Computed values

compound  space group  case  functional  ¹⁷O A_iso [MHz]  uniaxial hyperfine constant b of the oxygen-17 nucleus (A∥ = a + 2b) [MHz]  ¹⁷O quadrupole coupling constant [MHz]  N↑ − N↓ in the atom's Voronoi cell [electrons]
α-quartz SiO2  P3221  Tc on Si's site, charge +2, spin 1/2, about C2 symmetry, nucleus: O with 1 Si at 1.73 Å and 1 Tc at 1.75 Å, 1.75 Å from the atom with the most spin, mean of 2 alike  PBEsol on HSE06 geometries  -3.76  -13.2  -3.75  0.070